When Rb₂SnPo₂ [Ibam] is calculated with r²SCAN, the formation energy is -0.7 eV per atom.
We ran r²SCAN on Zr₂VAl₃ [R-3m] (FM) (remark: doubtful: it includes the strain energy of another functional's geometry) and found that its formation energy is -0.5 eV per atom.
We ran LDA on Ga₂As₂Se₃Te₃ [P2/m] and found that its formation energy is -0.2 eV per atom.
When Lu2WMo [P4mm] is calculated with BEEF-vdW, the formation energy is 0.2 eV per atom.
When Sc₃HfCd₄ [P4/mmm] is calculated with HSE06, the formation energy is -0.2 eV per atom.
We ran r²SCAN on Hf2TaNbCr8 [P-4m2] and found that its formation energy is 0.1 eV per atom.
We ran MS-PBEl on Co₂PtNi₂Al₃ [Pmm2] (remark: doubtful: it includes the strain energy of another functional's geometry) and found that its formation energy is -0.5 eV per atom.
We ran r²SCAN on Ti₆InBi [Pm-3] and found that its formation energy is -0.2 eV per atom.
When Re₄Fe₂PtCo₃ [P4mm] is calculated with PBEsol (remark: doubtful), the formation energy is 0.2 eV per atom.
We ran PET-OMat-S (machine-learned potential) on WMo₃Se₃Te₅ [P3m1] (remark: doubtful: it includes the strain energy of another functional's geometry) and found that its formation energy is -0.3 eV per atom.
When Fe₅Ni₆Sn [C2/m] is calculated with r²SCAN, the formation energy is -0.1 eV per atom.
When NbFeAs [P-62m] is calculated with PBEsol (remark: not the ground state), the formation energy is -0.5 eV per atom.
We ran SCAN+rVV10 on Na₆CrS₄ [P6₃mc] (FM) (remark: doubtful: it includes the strain energy of another functional's geometry) and found that its formation energy is -1.2 eV per atom.
We ran PET-OMAD-S (machine-learned potential) on RhInCu₂ [Pmm2] and found that its formation energy is 0.0 eV per atom.
When Sn₃Cu₂AgS₈ [R-3m] is calculated with r²SCAN, the formation energy is -0.4 eV per atom.
When Cu₄PdSn [C2] is calculated with r²SCAN, the formation energy is -0.1 eV per atom.